Computed values

[r2SCAN+rVV10] organosilicate glass (SiCOH) with one methyl group to each Si (modelled as Si22C22O33H66), reaction Si-O + CH3OH → Si-OCH3 + H-O of one molecule with one Si-O bond, at one 1.62 Å bond picked as typical, with the attacked Si bonded to 3 O and 1 C, and the leaving O to 2 Si at an angle of 132° to the bond (remark: this method missed its lab check on reaction energies; the glass is a bond-switching model): ΔG_rxn (25 °C, each gas at 1 bar) = 0.82 eV, ΔG_rxn (400 °C, each gas at 1 bar) = 1.48 eV, ΔG_rxn (900 °C, each gas at 1 bar) = 2.29 eV
[r2SCAN+rVV10] amorphous LaAlO3, reaction La-O + HCl → La-Cl + H-O of one molecule with one La-O bond, at one 2.7 Å bond picked as typical, with the attacked La bonded to 7 O, and the leaving O to 2 Al and 2 La at angles of 77°, 92° and 134° to the bond (remark: this method missed its lab check on reaction energies; a learned potential made the glass; other bonds change too; the search is unsure in glasses with a metal; the molecule falls apart with no barrier; the attacked bond doesn't fully break; includes a lasting rearrangement of the glass): ΔG_rxn (25 °C, each gas at 1 bar) = 0.18 eV, ΔG_rxn (400 °C, each gas at 1 bar) = 0.76 eV, ΔG_rxn (900 °C, each gas at 1 bar) = 1.50 eV
[r2SCAN+rVV10] organosilicate glass (SiCOH) with 25% of its bridges as Si-CH2-Si (Si32C16O48H32 model), reaction Si-O + H2S → Si-SH + H-O of one molecule with one Si-O bond, at one 1.62 Å bond picked for a low product, with the attacked Si bonded to 4 O, and the leaving O to 2 Si at an angle of 131° to the bond (remark: this method missed its lab check on reaction energies; the glass is a bond-switching model): ΔG_rxn (25 °C, each gas at 1 bar) = 0.92 eV, ΔG_rxn (400 °C, each gas at 1 bar) = 1.50 eV, ΔG_rxn (900 °C, each gas at 1 bar) = 2.23 eV
[r2SCAN+rVV10] GeSe (amorphous), reaction Ge-Ge + H2 → Ge-H + H-Ge of one molecule with one Ge-Ge bond, at one 2.55 Å bond picked as typical, with the attacked Ge bonded to 2 Se and 2 Ge, and the leaving Ge to 3 Se and 1 Ge at angles of 105°, 115° and 132° to the bond (remark: this method missed its lab check on reaction energies; a learned potential made the glass; includes a lasting rearrangement of the glass): ΔG_rxn (25 °C, each gas at 1 bar) = 0.94 eV, ΔG_rxn (400 °C, each gas at 1 bar) = 1.42 eV, ΔG_rxn (900 °C, each gas at 1 bar) = 2.06 eV